Simulation summary

Within HSE06, GaAl2BSb4 (Amm2, No. 38) is found to have a calculated energy gap of 0.34 eV. Within vdW-DF3-opt2, RbKAlF5 (Pmmm, No. 47) is found to have a calculated energy gap of 6.02 eV.